r²SCAN+rVV10 gives initially unpassivated silver (100) surface with oxygen adsorbed to an areal density of 24.1 atoms/nm² (1.33 nm² cell) (remark: a rebuilt layer, which a real surface needn't reach; from a provisional projection; the slab may be too thin) a mean ICOHP per O–Ag bond for added O coordinated to 4 Ag and lying more than 0.6 Å below at least one of them of -2.16 eV and a mean ICOBI per O–Ag bond for added O coordinated to 4 Ag and lying more than 0.6 Å below at least one of them of 0.32.